r²SCAN ΔSCF run on InGaZnO4 in a low-density amorphous state at 4.75 g/cm³, O atom (of a hydroxyl; neighbours Zn at 2.12 Å (which has 4 O), Zn at 2.13 Å (4 O), In at 2.21 Å (6 O); H at 0.996 Å; 1.0 Å from the defect) at interstitial H (charge +1; as a hydroxyl; nearest metals Zn at 2.5 Å, In at 2.6 Å, Zn at 2.6 Å, In at 2.8 Å and In at 3.0 Å) (remark: a learned potential made the glass; without the cell's charged background, about 0.2 eV higher per unit of positive charge) finished: core-level O 1s binding-energy shift (relative to its element's mean in the defect-free film) = 1.91 eV